DFT results

compound, symmetry, case, theory, result
ZnCuTiMg, "F4̄3m, #216", (110)-plane biaxial strain: +2%, GGA-PBEsol, "density of states within about 0.2 eV of the Fermi level 0.542 states/eV per atom; mean Fermi velocity 4.067 10⁵ m/s; energy relative to the unstrained cell 7.910 meV/atom; mean in-plane stress, positive in tension 4.058 GPa"
Pt₄Fe, "I4/m, #87", -, BLYP, density of states within about 0.2 eV of the Fermi level 1.291 states/eV per atom; spin polarisation near the Fermi level -18.30 %; largest spin moment on one atom 3.158 μB